First-principles data

WC predicts that InWN2 (space group P63/mmc, No. 194) has a calculated band gap of 0.0 eV. rev-vdW-DF2 gives WMoO6 (space group Imma) (at 3 GPa) (remark: doubtful: the gap is so narrow that the bands may be crossed or inverted) a calculated band gap of 0.1 eV.